{"formula": "freestanding Hf0.5Zr0.5O2 membrane with (-111) faces and 5 cation layers, derived from the monoclinic P21/c polymorph", "case": "alternating Hf and Zr planes, 4 H2O adsorbed per 44 Å² cell on each surface", "xc": "r2SCAN+rVV10", "remark": "not checked against measurements; some molecules are loosely bound and turn easily; sensitive to the arrangement of H", "⟨M–O⟩ bond length of 3-coordinated O at the lower-vacuum-level termination [Å]": 2.13, "mean Bader (AIM) charge per O atom bonded to 3 cations at the face whose vacuum level lies lower [e]": -1.32, "⟨M–O⟩ bond length of 4-coordinated O at the lower-vacuum-level termination [Å]": 2.18, "mean Bader (AIM) charge per O atom bonded to 4 cations at the face whose vacuum level lies lower [e]": -1.35, "mean d(cation–OH) for OH bonded to 1 cation on the face with lower E_vac [Å]": 2.14, "mean QTAIM charge of OH bonded to 1 cation at the surface with the lower vacuum energy level [e]": -0.69}